DFT results

According to r²SCAN molecular dynamics, a recoiling Mg atom in MgO [Fm-3m] (primary knock-on atom with 6 bonds to oxygen, 0 K simulation cell of 184 atoms, launched roughly 3° off [110] and 43° from head-on toward a bonded neighbor, launch line passing 0.1 Å from the magnesium atom 3.0 Å ahead) has a largest single-atom E_kin excluding the struck atom, following a recoil of 35.7 eV of 17.2 eV.
According to r²SCAN molecular dynamics, a recoiling C atom in SiC [F-43m] (bonded to 4 Si, 184-atom cell at 0 K, kicked about 3° off [111], 68° from pointing at a bonded neighbour, on a line that passes 1.6 Å from the Si atom 3.2 Å ahead) has a largest single-atom E_kin excluding the struck atom, following a recoil of 11.9 eV of 2.3 eV, a largest single-atom E_kin excluding the struck atom, following a recoil of 14.3 eV of 2.0 eV, a largest single-atom E_kin excluding the struck atom, following a recoil of 17.2 eV of 1.7 eV, a largest single-atom E_kin excluding the struck atom, following a recoil of 18.8 eV of 2.1 eV, a largest single-atom E_kin excluding the struck atom, following a recoil of 20.6 eV of 0.9 eV and a largest single-atom E_kin excluding the struck atom, following a recoil of 22.6 eV of 1.1 eV.